Simulation summary

formula  space group  method  result
CuTiO3  P-1  r2SCAN shifted to the HSE06 gap  static refractive index n(0) 2.25; ε_inf 5.05; real part of the complex refractive index at 589 nm 2.33; zero-frequency electronic birefringence Δn(0) 0.265; birefringence at 589 nm 0.302; Vd 20
SmDy3S6  No. 11  r2SCAN shifted to the HSE06 gap  static refractive index n(0) 2.50; ε_inf 6.27; real part of the complex refractive index at 589 nm 2.68; zero-frequency electronic birefringence Δn(0) 0.027; birefringence at 589 nm 0.041; E_onset (direct absorption, α = 1/μm) 2.47 eV
Mg4NiO5  No. 12  r2SCAN+U shifted to the HSE06 gap  static refractive index n(0) 1.76; ε_inf 3.11; real part of the complex refractive index at 589 nm 1.78; zero-frequency electronic birefringence Δn(0) 0.002; birefringence at 589 nm 0.002; Vd 53
RaMnP2O7  No. 2  r2SCAN+U shifted to the HSE06 gap  static refractive index n(0) 1.68; ε_inf 2.81; real part of the complex refractive index at 589 nm 1.69; zero-frequency electronic birefringence Δn(0) 0.019; birefringence at 589 nm 0.020; Vd 71
Nd2Mo4O15  P-1  r2SCAN shifted to the HSE06 gap  static refractive index n(0) 2.02; ε_inf 4.08; real part of the complex refractive index at 589 nm 2.07; zero-frequency electronic birefringence Δn(0) 0.053; birefringence at 589 nm 0.055; Vd 27
LuBi(BO3)2  R-3  r2SCAN shifted to the HSE06 gap+SOC  static refractive index n(0) 1.99; ε_inf 3.95; real part of the complex refractive index at 589 nm 2.04; zero-frequency electronic birefringence Δn(0) 0.074; birefringence at 589 nm 0.082; Vd 25
MnSeS  No. 160  r2SCAN+rVV10 shifted to the HSE06 gap  static refractive index n(0) 4.09; ε_inf 16.7; real part of the complex refractive index at 589 nm 4.01; zero-frequency electronic birefringence Δn(0) 1.195; birefringence at 589 nm 0.946; E_onset (direct absorption, α = 1/μm) 0.89 eV
Ca5In2Sb6  Pbam  r2SCAN+rVV10 shifted to the HSE06 gap  static refractive index n(0) 3.54; ε_inf 12.6; real part of the complex refractive index at 589 nm 4.22; zero-frequency electronic birefringence Δn(0) 0.390; birefringence at 589 nm 0.216; E_onset (direct absorption, α = 1/μm) 1.05 eV
Cd3BeS4  P-43m  r2SCAN shifted to the HSE06 gap  static refractive index n(0) 2.29; ε_inf 5.27; real part of the complex refractive index at 589 nm 2.42; Vd 12; E_onset (direct absorption, α = 1/μm) 2.77 eV; computed blueshift of the absorption onset from the bandgap 0.02 eV
AmIBr  No. 62  r2SCAN+rVV10 shifted to the HSE06 gap  static refractive index n(0) 2.27; ε_inf 5.15; real part of the complex refractive index at 589 nm 2.45; zero-frequency electronic birefringence Δn(0) 0.028; birefringence at 589 nm 0.057; E_onset (direct absorption, α = 1/μm) 2.24 eV
NaMgAsO4  No. 82  r2SCAN shifted to the HSE06 gap  static refractive index n(0) 1.54; ε_inf 2.38; real part of the complex refractive index at 589 nm 1.56; zero-frequency electronic birefringence Δn(0) 0.005; birefringence at 589 nm 0.005; Vd 55
C3H10Cl2N2O4  No. 2  r2SCAN+rVV10 shifted to the HSE06 gap  static refractive index n(0) 1.59; ε_inf 2.51; real part of the complex refractive index at 589 nm 1.60; zero-frequency electronic birefringence Δn(0) 0.054; birefringence at 589 nm 0.056; Vd 76
C8H8Ag2CoN6O11  No. 2  r2SCAN+rVV10 shifted to the HSE06 gap  static refractive index n(0) 1.76; ε_inf 3.09; real part of the complex refractive index at 589 nm 1.79; zero-frequency electronic birefringence Δn(0) 0.209; birefringence at 589 nm 0.224; Vd 32
CaNbF6  No. 5  r2SCAN shifted to the HSE06 gap  static refractive index n(0) 1.49; ε_inf 2.23; real part of the complex refractive index at 589 nm 1.52; zero-frequency electronic birefringence Δn(0) 0.019; birefringence at 589 nm 0.021; E_onset (direct absorption, α = 1/μm) 2.39 eV
C14H18Cl2N6O6Pd  P-1  r2SCAN+rVV10 shifted to the HSE06 gap  static refractive index n(0) 1.78; ε_inf 3.18; real part of the complex refractive index at 589 nm 1.84; zero-frequency electronic birefringence Δn(0) 0.264; birefringence at 589 nm 0.299; Vd 18
TlCaI3  No. 63  r2SCAN+rVV10 shifted to the HSE06 gap  static refractive index n(0) 2.14; ε_inf 4.57; real part of the complex refractive index at 589 nm 2.23; zero-frequency electronic birefringence Δn(0) 0.023; birefringence at 589 nm 0.026; Vd 17
BiMn2O2(PO4)  No. 62  r2SCAN+U shifted to the HSE06 gap  static refractive index n(0) 1.91; ε_inf 3.66; real part of the complex refractive index at 589 nm 1.95; zero-frequency electronic birefringence Δn(0) 0.065; birefringence at 589 nm 0.075; Vd 32
SrPTe3  P21/c  r2SCAN+rVV10 shifted to the HSE06 gap  static refractive index n(0) 2.96; ε_inf 8.78; real part of the complex refractive index at 589 nm 3.82; zero-frequency electronic birefringence Δn(0) 0.099; birefringence at 589 nm 0.349; E_onset (direct absorption, α = 1/μm) 1.98 eV
TlPbYBr6  No. 163  r2SCAN shifted to the HSE06 gap+SOC  static refractive index n(0) 2.02; ε_inf 4.10; real part of the complex refractive index at 589 nm 2.12; zero-frequency electronic birefringence Δn(0) 0.054; birefringence at 589 nm 0.065; Vd 14
Ba8As5H  I-4  r2SCAN+rVV10 shifted to the HSE06 gap  static refractive index n(0) 2.85; ε_inf 8.13; real part of the complex refractive index at 589 nm 3.83; zero-frequency electronic birefringence Δn(0) 0.119; birefringence at 589 nm 0.642; E_onset (direct absorption, α = 1/μm) 1.85 eV
K4(H3AsO4)(HSO4)2(SO4)  No. 2  r2SCAN shifted to the HSE06 gap  static refractive index n(0) 1.52; ε_inf 2.30; real part of the complex refractive index at 589 nm 1.53; zero-frequency electronic birefringence Δn(0) 0.025; birefringence at 589 nm 0.026; Vd 81
C3H6ClN3  No. 14  r2SCAN+rVV10 shifted to the HSE06 gap  static refractive index n(0) 1.67; ε_inf 2.80; real part of the complex refractive index at 589 nm 1.70; zero-frequency electronic birefringence Δn(0) 0.093; birefringence at 589 nm 0.101; Vd 39
Tl2HfCl4F2  C2/m  r2SCAN+rVV10 shifted to the HSE06 gap  static refractive index n(0) 1.94; ε_inf 3.76; real part of the complex refractive index at 589 nm 1.98; zero-frequency electronic birefringence Δn(0) 0.133; birefringence at 589 nm 0.152; Vd 29
C17H18OS2  No. 45  r2SCAN+rVV10 shifted to the HSE06 gap  static refractive index n(0) 1.76; ε_inf 3.08; real part of the complex refractive index at 589 nm 1.79; zero-frequency electronic birefringence Δn(0) 0.089; birefringence at 589 nm 0.098; Vd 28